{"compound": "gaseous Pt(CO)", "system": "name: carbonylplatinum", "method": "ωB97X-D3(BJ)", "zero-point vibrational energy [eV]": 0.219}
{"compound": "gaseous Al(SH)2⁺", "system": "singlet, cation of: bis(sulfanyl)aluminium", "method": "ωB97X-D3(BJ)", "zero-point vibrational energy [eV]": 0.514, "ω_min (harmonic) [cm-1]": 122, "highest harmonic frequency ω_max [cm-1]": 2690}
{"compound": "gaseous SnCl(OMe)", "system": "name: chloro(methoxo)tin", "method": "ωB97X-D3(BJ)", "zero-point vibrational energy [eV]": 1.161, "ω_min (harmonic) [cm-1]": 50, "highest harmonic frequency ω_max [cm-1]": 3115}
{"compound": "gaseous TiI2⁻", "system": "quartet, anion of: titanium diiodide", "method": "ωB97X-D3(BJ)", "remark": "a ground state's spin is unsure", "zero-point vibrational energy [eV]": 0.029}